crystal, case, theory, remark, harmonic wavenumber [1/cm], harmonic band position after H → D exchange [1/cm]
"hydroxylated α-cristobalite SiO2(101) (single silanols, 4.9 OH/nm²)", "band of the antisymmetric Al-O stretch of OH bonded to Al (one mode per cell) at the reacting site before the step Al-O-H* + HfCl4 → Al-O-HfCl3* + HCl (earlier: AlMe3 monomer binds at O-H and loses Me as CH4, then H2O replaces the grafted group's Me with OH, releasing CH4 (twice)), in-plane cell area of 1.6 nm²", r²SCAN+rVV10, such values missed their lab check in r2SCAN+rVV10, 868, 848